Calculated properties

[HSE06+D3] La₂Sb₂O₄I₃Br (space group #107): cell volume per atom = 24.2 Å³ per atom